First-principles data

compound  space group  system  method  remark  result
C40 niobium disilicide  -  (0001) slab, film 4.4 angstroms in thickness  DFT (PBE)  -  density of states within about 0.2 eV of the Fermi level 0.562 states/eV per atom
magnesium plumbide  -  (110)-oriented slab, thickness ≈ 10 Å  DFT (PBE)  doubtful  density of states within about 0.2 eV of the Fermi level 0.036 states/eV per atom
trigonal TiCrSb$_{2}$  P$\bar{3}$m1, no. 164  -  DFT (PBEsol)  doubtful  density of states within about 0.2 eV of the Fermi level 0.534 states/eV per atom; spin polarisation near the Fermi level -4.08 %
tetragonal PdCu$_{3}$As$_{2}$  P$\bar{4}$m2, no. 115  (001) slab, film 5.9 angstroms in thickness  PW91  -  density of states within about 0.2 eV of the Fermi level 0.702 states/eV per atom